DFT results

r2SCAN run on Y15WPt16P16 (Fmm2, orthorhombic) (remark: the magnetic order is undecided) finished: largest atomic moment = 0.86 μB, magnetisation = 0.01 T, size of the spin polarisation at Fermi level = 2 %, lead of parallel spins over the best other order = 2 meV per magnetic atom